Calculated properties

Compound  Case  Theory  Remark  ΔE_sub [eV]
Ti₂TeSe₆  Po(Te) in a sheet, 1 in 5  mBEEF  doubtful: it includes the strain energy of another functional's geometry  -0.08